crystal  system  functional  remark  result
a Si dangling bond (backed by two O and one Si) with added S near the interface of SiO2 on Si(110)  1.4 Å into the amorphous SiO2 from interface 1  hybrid DFT (HSE06)  one site in one model; one charge is only metastable; a lower structure may be missing; the passivant also bonds to other atoms; this method missed its lab check  Fermi energy relative to the Si VBM at which charge states 0 and -1 are equally stable -0.04 eV
V_O near the HfSiO4/Si(001) interface  0.4 Å into the amorphous HfSiO4 from interface 1, the upper (001) face of Si against HfSiO4  DFT (r2SCAN)  one site in one model; one charge is only metastable; a lower structure may be missing; the same calculation in HSE06 missed its lab check  Fermi energy relative to the Si VBM at which charge states +2 and 0 are equally stable -0.31 eV